First-principles data

Formula & Space group & measured & Theory & Result \\
\hline
rhombohedral LiOCN & R3m & - & r²SCAN & crystal density 1.89 g/cc; E_compound − E_competing phases 104 meV per atom; cohesive energy (E_coh) 5.28 eV per atom \\
trigonal PtB & P-3m1 & PtB (hexagonal, P63/mmc): density = 17.25 g/cm³ (theoretical density) & PBE & crystal density 14.53 g/cc; E_compound − E_competing phases 6 meV per atom; cohesive energy (E_coh) 6.08 eV per atom; density of states at the Fermi level 0.09 per eV per atom \\
tetragonal CdNd4S5F4 & P4/nmm & - & r²SCAN & crystal density 5.96 g/cc; E_compound − E_competing phases 25 meV per atom \\
LuHfPt2 & Pmmn & - & r2SCAN+rVV10 & crystal density 15.92 g/cc; E_compound − E_competing phases 28 meV per atom; cohesive energy (E_coh) 7.14 eV per atom; density of states at the Fermi level 0.51 per eV per atom \\
tetragonal In2Ba3O5Cl2 & I4/mmm & - & r²SCAN & crystal density 5.79 g/cc; E_compound − E_competing phases -4 meV per atom; cohesive energy (E_coh) 4.81 eV per atom \\
monoclinic Zr2ScPo4Te2 & P2/m & - & r2SCAN+rVV10 & crystal density 7.56 g/cc; E_compound − E_competing phases 37 meV per atom; cohesive energy (E_coh) 4.33 eV per atom; density of states at the Fermi level 0.28 per eV per atom \\
monoclinic CuIrAs4 & P2/m & - & r2SCAN+rVV10 & crystal density 8.63 g/cc; E_compound − E_competing phases 131 meV per atom; cohesive energy (E_coh) 4.18 eV per atom; density of states at the Fermi level 0.41 per eV per atom \\
perovskite CaCsF3 & - & - & r²SCAN & crystal density 4.14 g/cc; E_compound − E_competing phases -11 meV per atom; cohesive energy (E_coh) 4.82 eV per atom \\
tetragonal PbZr3H5 & P4/nmm & - & r²SCAN & crystal density 7.18 g/cc; E_compound − E_competing phases 42 meV per atom; cohesive energy (E_coh) 4.03 eV per atom; density of states at the Fermi level 0.26 per eV per atom \\
scheelite-type CaMoO4 & I41/a & density = 4.26 g/cm³ (powellite) & r²SCAN & crystal density 4.27 g/cc; E_compound − E_competing phases -186 meV per atom; cohesive energy (E_coh) 5.93 eV per atom \\
BaLa4Pt4Au & Cmcm & - & r2SCAN+rVV10 & crystal density 10.56 g/cc; E_compound − E_competing phases 33 meV per atom; cohesive energy (E_coh) 5.85 eV per atom; density of states at the Fermi level 0.71 per eV per atom \\
cubic Ga4Cr & Im-3m & - & r2SCAN+rVV10 & crystal density 6.32 g/cc; E_compound − E_competing phases -50 meV per atom; cohesive energy (E_coh) 3.28 eV per atom; density of states at the Fermi level 0.08 per eV per atom \\
rhombohedral Bi2S3O12 & R-3 & Bi2S3O12 (phase not stated): density = 5.08 g/cm³ & r²SCAN & crystal density 4.07 g/cc; E_compound − E_competing phases 25 meV per atom; cohesive energy (E_coh) 4.24 eV per atom \\
anorpiment (As2S3) & P-1 & As2S3 (orpiment, P21/c): density = 3.4 g/cm³; As2S3 (phase not stated): cohesive energy = 3.32 eV per atom (heats of formation) & r2SCAN+rVV10 & crystal density 3.31 g/cc; E_compound − E_competing phases 6 meV per atom; cohesive energy (E_coh) 3.24 eV per atom \\
trigonal Al2Zr5C6 & P-3m1 & - & PBE & crystal density 5.62 g/cc; E_compound − E_competing phases 45 meV per atom; cohesive energy (E_coh) 7.20 eV per atom; density of states at the Fermi level 0.15 per eV per atom \\
rhombohedral CrScSr3O6 & R-3c & - & r²SCAN & crystal density 5.11 g/cc; cohesive energy (E_coh) 5.87 eV per atom \\
tetragonal InPt2Zr2 & P4/mbm & - & r²SCAN & crystal density 11.70 g/cc; E_compound − E_competing phases 14 meV per atom; cohesive energy (E_coh) 6.08 eV per atom; density of states at the Fermi level 0.44 per eV per atom \\
tetragonal GaInBeTe4 & I-4 & - & r2SCAN+rVV10 & crystal density 5.57 g/cc; cohesive energy (E_coh) 3.21 eV per atom \\
tetragonal Bi2Th & P4/nmm & - & PBE & crystal density 11.09 g/cc; E_compound − E_competing phases -44 meV per atom; cohesive energy (E_coh) 4.32 eV per atom; density of states at the Fermi level 0.43 per eV per atom \\
cubic RuBa2 & Fm-3m & - & r2SCAN+rVV10 & crystal density 6.24 g/cc; E_compound − E_competing phases 434 meV per atom; cohesive energy (E_coh) 3.28 eV per atom; density of states at the Fermi level 0.32 per eV per atom \\
tetragonal BeLa2BaO5 & I4/mcm & - & r²SCAN & crystal density 6.63 g/cc; E_compound − E_competing phases 45 meV per atom; cohesive energy (E_coh) 6.43 eV per atom \\
monoclinic Ni3MgTb3Li & Cm & - & PBEsol & crystal density 7.13 g/cc; density of states at the Fermi level 0.75 per eV per atom \\
Be3Ga7AlI16 & P1 & - & r2SCAN+rVV10 & crystal density 4.47 g/cc; E_compound − E_competing phases 54 meV per atom; cohesive energy (E_coh) 2.68 eV per atom \\
trigonal V2Ba2NaKO8 & P-3m1 & - & r²SCAN & crystal density 4.17 g/cc; E_compound − E_competing phases 37 meV per atom; cohesive energy (E_coh) 5.53 eV per atom \\